{"formula": "TiCrSr2O6", "sg": "Fm-3m", "xc": "DFT-r2SCAN", "formation energy [eV/atom]": -3.09}
{"formula": "SnCdSSe", "sg": "P4/mmm", "case": "at a pressure of 1 GPa", "xc": "DFT-PBE", "volume [Å³/atom]": 23.8}